Computed values

Compound, System, Theory, Remark, "log10 prefactor (s⁻¹, incl. ZPE term, 25 °C)", "log10(k/s⁻¹) at 400 °C, with the molecule already next to the bond", "log10 of the rate in s⁻¹, normalized per bond, at the equilibrium gas loading for 1 bar and 400 °C", "log10 prefactor (s⁻¹, incl. ZPE term, 400 °C)", "log10(k/s⁻¹) at 900 °C, with the molecule already next to the bond", "log10 of the rate in s⁻¹, normalized per bond, at the equilibrium gas loading for 1 bar and 900 °C"
organosilicate glass (SiCOH) with two methyl groups to three Si (modelled as Si27C18O45H54), "reaction Si-O + CH3OH → Si-OCH3 + H-O of one molecule with one Si-O bond, at one 1.63 Å bond picked for a low transition state and for a low product, with the attacked Si bonded to 4 O, and the leaving O to 2 Si at an angle of 126° to the bond", transition-state theory on r2SCAN+rVV10, not checked against measurements; the glass is a bond-switching model; no tunnelling or back reaction, 13.6, 3.0, -1.0, 12.6, 6.8, 1.4